According to r2SCAN, La4MgO12Ti3 [#2] (remark: 58% if the elements aren't told apart) has a dominant facet family's share of the equilibrium crystal shape (ECS) area of 15 %.
According to r2SCAN, the (132) surface of Y6Ag5Tl [Cmmm] has an E_surf of 1.05 J/m2.
According to RPBE, the (0001) facet of InY2Zn16 [#160] (remark: relaxed again to a volume 8% larger than its try's) has a carbon adsorption energy calculated with the RPBE functional of 2.43 eV.
According to r²SCAN+rVV10, Cu2O [Pn-3m] has a computed minimum direct energy gap of 0.81 eV. When Cu2O (Pn-3m) is measured, the band gap is 2.17 eV (cuprite).
At the r²SCAN+D4 level, ZnC4N2H14Cl4 [P21/c] shows a magnetic moment of 0.00 Bohr magnetons per atom.
At the r²SCAN+rVV10 level, the (211) surface of OsAl [Pm-3m] shows an E_surf of 3.03 J/m2.
According to derived from HSE06, and from the study of a defect (r²SCAN, against HSE06's band edges, with one trapped carrier's self-interaction removed), a magnesium-on-scandium substitution in monoclinic wolframite scandium niobate has an energy separation between the dopant's acceptor level and the closer band edge of 0.94 eV.
According to r²SCAN+rVV10, the (110) surface of Zr2TiO6 [Pbcn] has an E_surf of 1.42 J/m2.